oxygen on Ir(111) at -5% strain by r2SCAN (VASP) => E<sub>ad</sub> of O at 1/4 ML coverage -1.45 eV, incremental adsorption energy of O from 1/4 to 1/2 ML coverage -0.923 eV, work function change at 1/4 ML 0.48 eV, out-of-plane O vibration frequency at 1/4 monolayer 554 cm^-1